Calculations on wurtzite AlN (space group P63mc) (-0.8% biaxial strain in the (10-10) plane) with HSE06 yield a theoretical electronic band gap of 5.62 eV. Experiment gives unstrained AlN (2H, P63mc) a band gap of 6.2 eV (300 K).